{"compound": "monoclinic hafnium oxide", "space_group": "P2₁/c, no. 14", "system": "N-on-O substitution neighboring an In-on-Hf substitution, charge +1, spin 1/2, on the O site with 3 Hf at a mean 2.08 Å, about C1 symmetry", "method": "HSE06", "net spin on all the Hf atoms [electrons]": 0.01, "net spin on all the In atoms [electrons]": 0.00, "net spin on all the N atoms [electrons]": 0.79, "net spin on all the O atoms [electrons]": 0.21}